DFT results

| Formula | Space group | Method | Shear modulus [GPa] | Young's modulus [GPa] |
|---|---|---|---|---|
| CuZrNS | R-3m | r2SCAN | 61 | 160 |